First-principles data

DFT (PBEsol) run on diffusion of the pair of substitutional Mn and a vacancy on Ni sites along the (110) twin boundary in MnP-type NiSi (remark: not checked against measurements) finished: point-defect segregation energy from bulk NiSi (negative if exothermic) = -0.44 eV